DFT results

According to r2SCAN meta-GGA, an O atom (bonded to 1 In, 1 Ga and 1 Zn; 3.07 Å from the defect) at an O vacancy holding one H (charge -1; as H on metal; the missing O was bonded to 2 In and 2 Zn; nearest metals In at 1.5 Å, In at 2.1 Å, Zn at 2.5 Å, Zn at 2.6 Å and Ga at 3.9 Å) in amorphous InGaZnO4 of low density (5.24 g/cm³) (remark: such values missed their lab check; a learned potential made the glass; metals trap two of the electrons, and in HSE06 such forms are almost never as stable as charge +1) has a quadrupole coupling C_Q of ¹⁷O of 5.29 MHz and a field-gradient asymmetry η of 0.46.